DFT results

At the r2SCAN level, orthorhombic LaMgNi10 [Pmmm] shows an E_form of -0.1 eV/atom.